DFT results

Task: estimate the DD-RSH-CAM result for silver substituting for silicon (Ag_Si) in beta-silicon carbide (remark: a charge may not be stable; a further charge may be stable).
Answer: max. stable charge state q 1 e and lowest stable defect charge state -2 e

Q: What does DD-RSH-CAM give for tin substituting for aluminum (Sn_Al) in GaAl₇N₈ (space group Cm) (atomically ordered alloy, substitution at the 4b Wyckoff site, 4 neighbouring N atoms, average site–N distance 1.89 Å) (remark: this method missed its lab check)?
A: The max. stable charge state q is 1 e and the lowest stable defect charge state is -1 e.

Q: What does DD-RSH-CAM give for nickel substituting for germanium (Ni_Ge) in zinc-blende GeSi (remark: a further charge may be stable; this method missed its lab check)?
A: The max. stable charge state q is 0.00 e.

Task: estimate the DD-RSH-CAM result for ruthenium in an interstitial position (Ruᵢ) in alpha-tin monoxide (space group P4/nmm) (remark: a lower state may be missing; a charge may not be stable; this method missed its lab check).
Answer: max. stable charge state q 2 e

Task: estimate the r²SCAN with HSE06 band edges result for iridium substituting for tantalum (Ir_Ta) in B-tantala (space group C2/c) (remark: the carriers may be the host's own; a charge may not be stable).
Answer: max. stable charge state q 4 e

Q: What does DD-RSH-CAM give for molybdenum in an interstitial position (Moᵢ) in In₄AsP₃ (space group P4̄3m) (ordered phase of the alloy) (remark: a lower state may be missing; this method missed its lab check)?
A: The max. stable charge state q is 3 e and the lowest stable defect charge state is 0.00 e.

Q: What does HSE06 hybrid DFT give for manganese substituting for aluminum (Mn_Al) in aluminum antimonide (space group F4̄3m) (remark: this method missed its lab check)?
A: The max. stable charge state q is 0.00 e and the lowest stable defect charge state is -1 e.

Task: estimate the DD-RSH-CAM result for aluminum substituting for boron (Al_B) in h-boron nitride (remark: a further charge may be stable).
Answer: max. stable charge state q 1 e and lowest stable defect charge state -2 e

Q: What does r²SCAN+rVV10 with HSE06 band edges give for nitrogen in an interstitial position (Nᵢ) in 3R-molybdenum disulphide (remark: a lower state may be missing; a charge may not be stable)?
A: The max. stable charge state q is 1 e.

Q: What does DD-RSH-CAM give for nitrogen substituting for tellurium (N_Te) in rhombohedral antimony(III) telluride (Wyckoff position 6c, coordinated by 3 Sb at an average distance of 3.00 Å) (remark: this method missed its lab check)?
A: The max. stable charge state q is 0.00 e and the lowest stable defect charge state is -1 e.

Task: estimate the HSE06 hybrid DFT result for cobalt substituting for boron (Co_B) in zinc-blende boron phosphide (space group F4̄3m) (remark: this method missed its lab check).
Answer: max. stable charge state q 1 e and lowest stable defect charge state -1 e

Task: estimate the HSE06 hybrid DFT result for Mo on Al's site in InAl7N8 (space group Cm) (an ordered alloy, on the 4b site with 4 N neighbours at a mean 1.90 Å).
Answer: max. stable charge state q 3 e and lowest stable defect charge state -1 e

Q: What does DD-RSH-CAM give for zinc in an interstitial position (Znᵢ) in w-aluminum nitride (remark: a lower state may be missing; this method missed its lab check)?
A: The max. stable charge state q is 2 e and the lowest stable defect charge state is -1 e.

Task: estimate the r²SCAN with HSE06 band edges result for hydrogen substituting for oxygen (H_O) in sinoite (disilicon dinitride oxide) (remark: the carriers may be the host's own; a further charge may be stable; this method missed its lab check).
Answer: max. stable charge state q 1 e and lowest stable defect charge state -1 e

Q: What does r²SCAN with HSE06 band edges give for Cr on Si's site in alpha-quartz SiO2 (space group P3221) (remark: the carriers may be the host's own; a charge may not be stable; this method missed its lab check)?
A: The max. stable charge state q is 2 e.

Q: What does HSE06 hybrid DFT give for germanium substituting for cadmium (Ge_Cd) in wurtzite cadmium sulphide (space group P6₃mc) (remark: a further charge may be stable)?
A: The max. stable charge state q is 2 e and the lowest stable defect charge state is 0.00 e.